formula  symmetry  theory  result
ZnCd₂MgTe₄  P4̄2m, #111  DFT-PBEsol  hole mass (harmonic mean over directions) 0.222 m_e; shear modulus (Hill average) 15.33 GPa; Young's modulus (Hill average) 41.01 GPa; elastic constant C11 55.51 GPa; elastic constant C12 35.91 GPa
SnMg₇O₈  R3̄m, #166  DFT (LDA)  hole mass (harmonic mean over directions) 1.416 m_e